Simulation summary

Within r2SCAN+rVV10, Ra2NCl [R-3m] is found to have a bulk modulus B of 42 GPa. TiNi2Pt8 [C2/m] was studied in r2SCAN, where its abs(m_spin) on Ni (SOC) equals 0.87 μB, its abs(m_spin) on Pt (SOC) equals 0.14 μB and its net μ_spin (SOC) equals 2.56 μB per formula unit. Within r2SCAN+rVV10, C16H12N6Pd [P21/c] is found to have a number of 4d electrons per palladium atom in filled states of 8.7, a DOS-weighted average of E − E_VBM over occupied Pd 4d states of -1.85 eV, a number of 2p electrons per carbon atom in filled states of 2.8, a DOS-weighted average of E − E_VBM over occupied C 2p states of -5.26 eV, a number of 2p electrons per nitrogen atom in filled states of 3.4 and a DOS-weighted average of E − E_VBM over occupied N 2p states of -4.59 eV. Within r2SCAN, SrPd4As6 [C2/c] is found to have a heat of formation of -0.58 eV atom⁻¹. Within r2SCAN+rVV10, C8H24N4P4 [I41/a] is found to have a V/N of 9.4 Å^3/atom. Rb3OsO4(OH)2 [P21/m] was studied in r2SCAN, where its electron effective mass equals 31.00 m₀. Within r2SCAN, Y2MgZn7 [P-4m2] is found to have an average QTAIM atomic volume of Y of 17.1 Å³, an average QTAIM atomic volume of Mg of 6.8 Å³ and an average QTAIM atomic volume of Zn of 20.5 Å³. Within r2SCAN, Ta6FeSn2 [P-62m] is found to have a number of 5d electrons per tantalum atom in filled states of 4.1, a centroid of the occupied Ta 5d PDOS (EF = 0) of -2.31 eV, a number of 3d electrons per iron atom in filled states of 6.8, a centroid of the occupied Fe 3d PDOS (EF = 0) of -2.32 eV, a number of 5s electrons per tin atom in filled states of 1.2 and a centroid of the occupied Sn 5s PDOS (EF = 0) of -8.80 eV. Ag2IF·H2O [P21] was studied in r2SCAN+rVV10, where its electron effective mass equals 0.27 m₀. Within HSE06, YCuHfS4 [Imma] is found to have a calculated Eg of 0.99 eV. YHfPt6 [P4/mmm] was studied in r2SCAN, where its bulk modulus B equals 214 GPa. diphosphorus trisulfide [P21/c] was studied in r2SCAN+rVV10, where its electron effective mass equals 1.80 m₀. Ti3Cr2Si3 [P63/mcm] was studied in r2SCAN (remark: With all its spins parallel, the crystal lies 21 meV per spin above this order in r2SCAN, which is far less than in the model. So its spins don't follow the model, and none of these values can be relied on), where its mean atomic spin moment of chromium including its induced spin density equals 0.90 μB. V2Mo3Cr2 [C2/m] was studied in r2SCAN, where its bulk modulus B equals 173 GPa. LaYZn2As2O2 [P4mm] was studied in r2SCAN with spin–orbit coupling, where its r2SCAN band gap with spin-orbit coupling equals 1.05 eV. Within r2SCAN+rVV10, CsRuBr6 [F-43m] is found to have a quadrupole asymmetry parameter for bromine of 0.10, a Br quadrupolar coupling magnitude of 310 MHz and a highest zero-field quadrupole resonance frequency of the Br nuclei of 155 MHz.